Compound & Space group & Functional & Calculated E_g^dir [eV] \\
\hline
Be2Hg2STe3 & Pmm2 & DFT-HSE06 & 0.955 \\